Calculated properties

compound, space group, method, distance to the next valence band [eV]
LaH2I, R-3m, r2SCAN+rVV10, 0.42
CaPO3, "P21/c, #14", DFT (r2SCAN), 0.35
HNO3, "P21/c, #14", r2SCAN+rVV10, 0.00
calcite-type aluminum orthoborate, -, DFT (r2SCAN), 0.00